DFT results

* NH2/NH-terminated amorphous Si3N4 (4.3 NH2/nm², 4.3 NH/nm²), reaction [C5H7O2]* + Mo(cht)(CO)3 → [C5H7O2]Mo(cht)(CO)2* + CO (Mo(cht)(CO)3 = tricarbonyl(cycloheptatriene)molybdenum) at a full inhibitor layer of acetylacetone (enol) (bound by Hacac + NH2* → C5H7O2* + NH3; 3.4 per nm²), 1.16 nm² cell, gas at 10 Pa: transition-state theory on ωB97M-V//r²SCAN+rVV10 (remark: not checked against measurements; an unconfirmed saddle; its edge-sharing tetrahedra may be unusually reactive; one patch of a glass that a learned potential made; the slab has a lower form; with estimated vibrations) Arrhenius activation energy for reaction from the adsorbed state (250 °C) 1.51 eV, log10 k_fwd (k_fwd in s⁻¹, adsorbed reactant) at 250 °C -1.3, log kb (base 10, backward reaction, s⁻¹) at 250 °C 6.6, log10 of the reaction probability at 250 °C -13.7
* methylated amorphous SiO2 with 2.8 Si-CH3/nm² and 1.4 OH/nm² (model of SiOCH), reaction Ru(tmm)(CO)3 → Ru(tmm)(CO)2* + CO (Ru(tmm)(CO)3 = tricarbonyl(trimethylenemethane)ruthenium) at a full inhibitor layer of methanesulfonic acid (bound by MeSO3H + OH* → CH3SO3* + H2O; 0.7 per nm²), 1.45 nm² cell, gas at 10 Pa: transition-state theory on HSE06-D3(BJ)//r²SCAN+rVV10 (remark: not checked against measurements; one patch of a glass that a learned potential made; the slab may have a lower form; with estimated vibrations) Arrhenius activation energy for reaction from the adsorbed state (250 °C) 1.81 eV, log10 k_fwd (k_fwd in s⁻¹, adsorbed reactant) at 250 °C -4.4, log kb (base 10, backward reaction, s⁻¹) at 250 °C 10.3, Arrhenius activation energy for desorption of the gaseous product at 250 °C 0.23 eV, log10 of the rate coefficient for desorption of the gaseous product in s⁻¹ at 250 °C 11.8, log10 of the reaction probability at 250 °C -17.5